With rev-vdW-DF2, we obtain for a single Mo adatom on α-cristobalite SiO2(101) with 4.9 Si-CH3 per nm² (unreacted with the surface) (remark: the same calculation in r2SCAN+rVV10 missed its lab check; rests on an intact structure that is metastable against reacting with the surface) an adsorption energy relative to the isolated gas-phase atom (positive = exothermic) of 0.23 eV.

Calculations on the scission of the Si-N bond of Si(NH₂)(OH)₂-N(SiH₃)₂ (a Si3N4 model cluster) by OH⁻ in aqueous solution (3 further explicit waters, etchant at 1 mol/L, associative path) with B3LYP-D4/C-PCM (remark: this method missed its lab check; ωB97M-V's Si-N barriers are far below those from measured etch rates) yield a Gibbs free energy increase at 25 °C between the two points that define the ωB97M-V barrier of 64.0 kJ/mol.